Simulation summary

[MACE-MPA-0 (machine-learned potential)] tetragonal Ga₂AgHf (#123): lowest Γ-point phonon frequency excluding acoustic modes (imaginary reported as negative) = 84.75 1/cm
[HISS] tetragonal Pd₂YMg₂ (#139), at the lattice parameters of Mg₂YNi₂: lowest Γ-point phonon frequency excluding acoustic modes (imaginary reported as negative) = 106.4 1/cm
[r²SCAN] tetragonal B₂AsN (#115): lowest Γ-point phonon frequency excluding acoustic modes (imaginary reported as negative) = 326.2 1/cm
[GGA-PBEsol] rhombohedral InYAgNaI₆ (#146), (0001)-plane biaxial strain: +1%: lowest Γ-point phonon frequency excluding acoustic modes (imaginary reported as negative) = 28.76 1/cm
[GGA-PBEsol] KNaLiAs (R3m): lowest Γ-point phonon frequency excluding acoustic modes (imaginary reported as negative) = 88.44 1/cm
[PET-MAD-S 1.6 (machine-learned potential)] Zr4SeS (P-6m2): lowest Γ-point phonon frequency excluding acoustic modes (imaginary reported as negative) = 71.36 1/cm
[r²SCAN] CrB-type AlZr (#63): lowest Γ-point phonon frequency excluding acoustic modes (imaginary reported as negative) = 131.6 1/cm
[Stillinger-Weber (force field)] rhombohedral Zn₃Hg₂S₂Te₃ (#160), sheared by +3% between the [1-100] and [11-20] axes: lowest Γ-point phonon frequency excluding acoustic modes (imaginary reported as negative) = 28.40 1/cm
[HSE] hexagonal Sc₂GeS (#194): lowest Γ-point phonon frequency excluding acoustic modes (imaginary reported as negative) = 70.87 1/cm
[GGA-PBEsol] trigonal Sn₂Ir₂Zn (#164): lowest Γ-point phonon frequency excluding acoustic modes (imaginary reported as negative) = 75.75 1/cm
[SevenNet-0 (machine-learned potential)] hexagonal AuHgBa₂As₂ (#187): lowest Γ-point phonon frequency excluding acoustic modes (imaginary reported as negative) = -35.38 1/cm
[EAM (force field)] monoclinic Au₃Pt (#12): lowest Γ-point phonon frequency excluding acoustic modes (imaginary reported as negative) = 52.91 1/cm
[GGA-PBEsol] TiNbSi2 (Pmc21): lowest Γ-point phonon frequency excluding acoustic modes (imaginary reported as negative) = 155.1 1/cm, EPC constant λ = 0.435, average distance an electron travels between collisions at 300 K = 4.869 nm
[MACE-MPA-0 (machine-learned potential)] rhombohedral Bi₂Au₃KRb₂ (#166): lowest Γ-point phonon frequency excluding acoustic modes (imaginary reported as negative) = -29.52 1/cm
[SOGGA] tetragonal SrCsH₂F (#123), at the lattice parameters of CsCaH₂F: lowest Γ-point phonon frequency excluding acoustic modes (imaginary reported as negative) = -78.07 1/cm, mean electronic dielectric constant ε_∞ = 3.408, orientationally averaged refractive index in the long-wavelength limit = 1.846, linear birefringence (e-ray index minus o-ray index) = 0.005
[GGA-PBEsol] cubic NiCr₄AgSe₈ (#216) (remark: doubtful): lowest Γ-point phonon frequency excluding acoustic modes (imaginary reported as negative) = 70.51 1/cm
[GGA-PBEsol] ferroelectric LiNbO3 (R3c), +0.5% biaxial strain in the (11-20) plane: lowest Γ-point phonon frequency excluding acoustic modes (imaginary reported as negative) = 146.2 1/cm
[PET-OMAD-S (machine-learned potential)] Pd3Zn (Pm-3m), +1.5% biaxial strain in the (001) plane, other dimensions held: lowest Γ-point phonon frequency excluding acoustic modes (imaginary reported as negative) = 126.0 1/cm
[HISS] rhombohedral Ir₄P₄Te₃S (#146), (0001)-plane biaxial strain: +3%: lowest Γ-point phonon frequency excluding acoustic modes (imaginary reported as negative) = 100.9 1/cm
[GGA-PBEsol] monoclinic Ag₂H₆N₂IBr (#6): lowest Γ-point phonon frequency excluding acoustic modes (imaginary reported as negative) = 30.50 1/cm, mean electronic dielectric constant ε_∞ = 4.040, orientationally averaged refractive index in the long-wavelength limit = 2.010
[optB86b-vdW] γ′-Ni3Al (Pm-3m): lowest Γ-point phonon frequency excluding acoustic modes (imaginary reported as negative) = 203.1 1/cm
[PET-OMat-S (machine-learned potential)] monoclinic InCd₂CuSe₄ (#8): lowest Γ-point phonon frequency excluding acoustic modes (imaginary reported as negative) = 37.46 1/cm
[HISS] trigonal Co₂Ge₂Si (#164): lowest Γ-point phonon frequency excluding acoustic modes (imaginary reported as negative) = 152.8 1/cm
[GGA-PBEsol] SbSO (I4/mmm), +1% uniaxial strain along [110]: lowest Γ-point phonon frequency excluding acoustic modes (imaginary reported as negative) = -56.20 1/cm
[GGA-PBEsol] Zr2Mg3Ge (Pmm2): lowest Γ-point phonon frequency excluding acoustic modes (imaginary reported as negative) = -28.76 1/cm
[PBEsol+D3(BJ)] hexagonal close-packed Ar, under 4 GPa: lowest Γ-point phonon frequency excluding acoustic modes (imaginary reported as negative) = 70.82 1/cm
[HSE12s] tetragonal SnGaCa₂ (#123): lowest Γ-point phonon frequency excluding acoustic modes (imaginary reported as negative) = 35.92 1/cm
[AM05] tetragonal ZnCu₂Cl₄ (#111), at the lattice parameters of Cu₂ZnBr₄: lowest Γ-point phonon frequency excluding acoustic modes (imaginary reported as negative) = 49.05 1/cm
[HSE] trigonal Hf₄Mg₂CN (#164): lowest Γ-point phonon frequency excluding acoustic modes (imaginary reported as negative) = 35.40 1/cm
[rVV10] monoclinic TeI₃ (#8): lowest Γ-point phonon frequency excluding acoustic modes (imaginary reported as negative) = 21.71 1/cm
[rev-vdW-DF2] tetragonal RhPdY₂ (#123): lowest Γ-point phonon frequency excluding acoustic modes (imaginary reported as negative) = 87.57 1/cm
[GGA-PBEsol] LuGeS (P4/nmm): lowest Γ-point phonon frequency excluding acoustic modes (imaginary reported as negative) = 72.64 1/cm